Calculated properties

Crystal & Space group & System & Theory & Lowest of the three local vibrational mode energies of Cl (host atoms fixed) [meV] & Intermediate ħω of the three localized Cl modes in a rigid host lattice [meV] & Highest Cl vibrational frequency ħω in the rigid-lattice approximation [meV] \\
\hline
Mo3Si & Pm-3n & Cl trapped at a vacancy of Mo, Cl next to 6 Mo and 3 Si & r2SCAN & 22 & 36 & 38 \\